DFT results

According to DFT-r2SCAN, Sc2Au2Zn in P4/mbm has a formation energy of -0.67 eV atom⁻¹.